Calculated properties

r²SCAN run on monoclinic ZrO2 (space group P21/c), interstitial Pt, in the lowest form on its migration path (remark: a rival form or path lies close; not checked against measurements) finished: lowest principal value of the elastic dipole (positive if it expands the crystal) (charge +2, Fermi level at the valence band top) = 7.5 eV, middle principal value of the elastic dipole (positive if it expands the crystal) (charge +2, Fermi level at the valence band top) = 16.4 eV, highest principal value of the elastic dipole (positive if it expands the crystal) (charge +2, Fermi level at the valence band top) = 18.6 eV
HSE run on ferroelectric orthorhombic hafnium(IV) oxide, substitutional Ta impurity at the Hf site next to a substitutional N impurity at the O site (Ta_Hf–N_O), lowest-energy configuration for each charge state (remark: the supercell may bias an open shell's anisotropy; not checked against measurements) finished: lowest principal value of the elastic dipole (positive if it expands the crystal) (charge -1, Fermi level at the valence band top) = -1.9 eV, middle principal value of the elastic dipole (positive if it expands the crystal) (charge -1, Fermi level at the valence band top) = 3.5 eV, highest principal value of the elastic dipole (positive if it expands the crystal) (charge -1, Fermi level at the valence band top) = 4.9 eV
HSE run on 4H-SiC (space group P63mc), Cl on C's site next to P on Si's site, in its lowest form at each charge (remark: not checked against measurements) finished: lowest principal value of the elastic dipole (positive if it expands the crystal) (charge 0) = 12.6 eV, middle principal value of the elastic dipole (positive if it expands the crystal) (charge 0) = 18.0 eV, highest principal value of the elastic dipole (positive if it expands the crystal) (charge 0) = 22.5 eV
HSE run on HfZrO4 (space group Pc), F on O's site next to Sc on Hf's site, an ordered alloy, in its lowest form at each charge (remark: not checked against measurements) finished: lowest principal value of the elastic dipole (positive if it expands the crystal) (charge -2, Fermi level at the valence band top) = -1.1 eV, middle principal value of the elastic dipole (positive if it expands the crystal) (charge -2, Fermi level at the valence band top) = 12.8 eV, highest principal value of the elastic dipole (positive if it expands the crystal) (charge -2, Fermi level at the valence band top) = 14.1 eV
DD-r2SCAN run on α-quartz silicon(IV) oxide (space group P3221, trigonal), Na at an interstitial site next to a substitutional N impurity at the O site (Na_i–N_O), lowest-energy configuration for each charge state (remark: not checked against measurements) finished: lowest principal value of the elastic dipole (positive if it expands the crystal) (charge 0) = 0.6 eV, middle principal value of the elastic dipole (positive if it expands the crystal) (charge 0) = 2.9 eV, highest principal value of the elastic dipole (positive if it expands the crystal) (charge 0) = 10.9 eV
DD-r2SCAN run on sapphire (aluminum(III) oxide), Cu at an interstitial site next to a substitutional Ca impurity at the Al site (Cu_i–Ca_Al), lowest-energy configuration for each charge state (remark: the supercell may bias an open shell's anisotropy; not checked against measurements) finished: lowest principal value of the elastic dipole (positive if it expands the crystal) (charge +1, Fermi level at the valence band top) = 32.9 eV, middle principal value of the elastic dipole (positive if it expands the crystal) (charge +1, Fermi level at the valence band top) = 35.0 eV, highest principal value of the elastic dipole (positive if it expands the crystal) (charge +1, Fermi level at the valence band top) = 50.3 eV
DD-r2SCAN run on 2H-aluminium nitride, substitutional Mg impurity at the Al site next to a substitutional Ca impurity at the Al site (Mg_Al–Ca_Al), lowest-energy configuration for each charge state (remark: the spin is unsure; not checked against measurements) finished: lowest principal value of the elastic dipole (positive if it expands the crystal) (charge +1, Fermi level at the valence band top) = 21.5 eV, middle principal value of the elastic dipole (positive if it expands the crystal) (charge +1, Fermi level at the valence band top) = 23.2 eV, highest principal value of the elastic dipole (positive if it expands the crystal) (charge +1, Fermi level at the valence band top) = 25.1 eV